First-principles data

hydroxylated monoclinic HfO2(-111) with terminal and bridging OH densities of 2.3 and 2.3 nm⁻² respectively, band of the symmetric S-O stretch of O bonded to Hf and S (mixed with the skeletal bend at S bonded to C and three O; one mode per cell) at the reacting site after the step OH* + MeSO3H → O3SMe* + H2O, in-plane cell area of 1.3 nm² by DFT-PBEsol (remark: the product may have lower forms) => ⟨d⟩ of the stretching bonds 1.500 Å
hydroxylated α-cristobalite SiO2(101) (single silanols, 4.9 OH/nm²), band of the Mo-Cl stretch of Cl bonded to Mo (one mode per cell) at the reacting site after the step O-MoCl4* + AlEt3 → O-MoEtCl3* + AlEt2Cl (earlier: MoCl5 binds at O-H and loses Cl as HCl), in-plane cell area of 1.6 nm² by rev-vdW-DF2 (remark: the product may have lower forms) => ⟨d⟩ of the stretching bonds 2.256 Å
a-Si3N4 with 4.3 NH2 sites/nm² and 4.3 NH sites/nm², band of the antisymmetric N-H stretch of weakly hydrogen-bonded NH2 bonded to Si (mixed with the symmetric N-H stretch of hydrogen-bonded NH2 bonded to Si; one mode per cell) at the reacting site before the step N-H* + SiMe3(NMe2) → N-SiMe3* + HNMe2, in-plane cell area of 1.2 nm² by r²SCAN+rVV10 (remark: one small patch, and a learned potential made the glass) => ⟨d⟩ of the stretching bonds 1.016 Å, Cartesian interatomic force constant along the bond 39.9 eV/Å², assigned motion's contribution to the vibrational band 50 %, d_HB(H···N) 2.34 Å
otherwise H-covered Si(110), band of the Si-H stretch of SiH bonded to three Si (4 modes per cell) beside the reacting site before the step SnCl4(g) → SnCl3* + Cl* (at two bonded surface atoms (bare Si and bare Si)), 1.3 nm² cell by rev-vdW-DF2 => ⟨d⟩ of the stretching bonds 1.508 Å
bare Mo(110), band of the C-H stretch of CH3 bonded to N (the lower in wavenumber of 2 such; one mode per cell) at the reacting site after the step SiMe3(NMe2) → SiMe3* + NMe2*, 1.1 nm² cell by DFT-PBEsol (remark: the product may have lower forms) => ⟨d⟩ of the stretching bonds 1.120 Å
amorphous InGaZnO4 slab bearing 6.9 OH per square nanometer of surface, band of the antisymmetric C-H stretch of CH3 bonded to C (4 modes per cell) at the reacting site before the step O-H* + O-SiH2(NEt2)* → (O)2SiH2* + HNEt2 (earlier: SiH2(NEt2)2 binds at O-H and loses NEt2 as HNEt2), in-plane cell area of 1.2 nm² by r²SCAN+rVV10 (remark: one small patch, and a learned potential made the glass) => ⟨d⟩ of the stretching bonds 1.093 Å, Cartesian interatomic force constant along the bond 29.8 eV/Å²
uncovered (0001) face of ruthenium, band of the symmetric Ru-Mo stretch of Mo bonded to three Cl and four Ru (mixed with the motion of the slab's own bonds; Mo-Cl stretch of Cl bonded to Mo and Ru; one mode per cell) at the reacting site after the step MoCl4* → MoCl3* + Cl* (earlier: MoCl5 dissociates at its bond to Cl), in-plane cell area of 1.0 nm² by DFT-PBEsol (remark: the product may have lower forms) => ⟨d⟩ of the stretching bonds 2.231 Å